amorphous InGaZnO4 of low density (5.24 g/cm³), O atom (bonded to 1 In, 1 Ga and 1 Zn at 1.80 to 2.10 Å), defect-free, quenched sample 2 by r2SCAN (remark: such values missed their lab check; a learned potential made the glass) -> quadrupole coupling C_Q of ¹⁷O 4.80 MHz, field-gradient asymmetry η 0.87